Crystal & Symmetry & Functional & Volume-specific absorption cross-section σ_abs/V of a small sphere in H₂O (400–700 nm) [μm²/μm³] & Volume-specific absorption cross-section σ_abs/V of a small sphere in H₂O (700–1350 nm) [μm²/μm³] \\
\hline
tetragonal ordered SrNi2Sb1.5As0.5 & P-4m2, tetragonal & DFT-r2SCAN & 24 & 8.5 \\
monoclinic CuIn3 & P21/m, monoclinic & DFT-r2SCAN & 5.2 & 1.6 \\
Sc3Ni4Ge4 & Immm & DFT-r2SCAN & 14 & 4.4 \\
MgNi2Sn & Fm-3m & DFT-r2SCAN & 18 & 11 \\
LiIn & Fd-3m & DFT-r2SCAN & 7.4 & 3.3 \\
MgPd2Sn2 & Pmmn & DFT-r2SCAN & 22 & 4.9 \\
monoclinic NbPt8Zn2 & C2/m, monoclinic & DFT-r2SCAN & 10 & 3.7 \\
Ca4Rh3H12 & Im-3m & DFT-r2SCAN & 39 & 14 \\
Co2CuAl3 & P4/mmm & DFT-r2SCAN & 18 & 5.8 \\
monoclinic La3Au2In4 & C2/m, monoclinic & DFT-r2SCAN & 16 & 4.2 \\
tetragonal BaAgAu2Sn & I-4m2, tetragonal & DFT-r2SCAN & 27 & 6.1 \\
La2IrBr & R-3m & r2SCAN+rVV10 & 11 & 10 \\